r2SCAN meta-GGA run on V3Ni4Ga2 [P-3m1] finished: orbital-resolved DOS at EF for V 3d (eV⁻¹ per V atom) = 0.75, orbital-resolved DOS at EF for Ni 3d (eV⁻¹ per Ni atom) = 0.40, orbital-resolved DOS at EF for Ga 4s (eV⁻¹ per Ga atom) = 0.006, orbital-resolved DOS at EF for Ga 4p (eV⁻¹ per Ga atom) = 0.11
r2SCAN meta-GGA run on Sc8SiSe4S3 [R-3m] finished: intraband plasma frequency = 3.58 eV, r.m.s. Fermi speed = 4.50 ×10⁵ m/s, ρ0λ product = 18.7 ×10⁻¹⁶ Ω m², minimum plasma frequency = 2.86 eV, ωp,max = 3.90 eV, ρ0λ along the best axis = 15.9 ×10⁻¹⁶ Ω m²
r2SCAN meta-GGA run on margarite-2M1 (CaAl4Si2O10(OH)2) finished: energy separation between the two highest valence bands = 0.00 eV
HSE06 hybrid DFT run on C13H12Cl2O5 [P21] finished: computed min. direct gap = 3.83 eV, computed band gap including spin-orbit coupling = 3.83 eV
r²SCAN+rVV10 run on rock salt scandium monobismuthide [#225] finished: avg. Bader vol. (Sc) = 12.7 Å³, avg. Bader vol. (Bi) = 40.8 Å³
r2SCAN meta-GGA run on orthorhombic La3CrS6 (lanthanum chromium sulfide) [#58] finished: hole effective mass along [010] = 0.39 mₑ, mh* (∥ c) = 0.80 mₑ, hole mass along the a-axis = 1.9 mₑ
r2SCAN meta-GGA run on monoclinic Na2MgZn2Se4 (sodium magnesium zinc selenide) [#12] finished: magnitude of CQ(Mg) = 10.8 MHz, highest-frequency Mg NQR line = 3.24 MHz, principal component of the electric field gradient at the zinc site = -3.49 ×10²¹ V/m², electric field gradient asymmetry η at the zinc nucleus = 0.27, magnitude of CQ(Zn) = 10.3 MHz, highest-frequency Zn NQR line = 3.04 MHz
r2SCAN meta-GGA run on hexagonal intermetallic Zr6RhSn2 [#189] finished: lightness in the CIE L*a*b* color space = 77, CIE 1976 a* coordinate = 2, CIELAB b* = 3, colour coordinate C* (CIELAB) = 4